{"formula": "Bi₄Ge₄O₁₈BAs", "sg": "#2", "xc": "HSE06", "theoretical band gap [eV]": 3.14}
{"formula": "ScLaS₃", "sg": "#62", "xc": "r²SCAN", "V/N [Å^3/atom]": 21.7}
{"formula": "Hf12O23", "sg": "Cm", "case": "(10-1) surface", "xc": "r²SCAN", "surface energy σ [J/m²]": 1.07}
{"formula": "Zr₂LaSi", "sg": "#86", "xc": "r²SCAN", "theoretical band gap [eV]": 0.00}
{"formula": "Sc3Zr4Ir4Cu3Sn3Sb4", "sg": "C2", "case": "(112) surface", "xc": "r²SCAN", "remark": "may be polar", "surface energy σ [J/m²]": 1.62}
{"formula": "Be₂BPN₄", "sg": "#7", "case": "(1 0 0) slab", "xc": "r²SCAN", "remark": "may be polar", "surface energy σ [J/m²]": 2.67}
{"formula": "V₂FeMgO₈", "sg": "#2", "xc": "r2SCAN+U", "shear modulus G [GPa]": 51, "Young modulus [GPa]": 126}
{"formula": "HgCaO₂", "sg": "#166", "xc": "r²SCAN", "theoretical direct band gap [eV]": 3.33}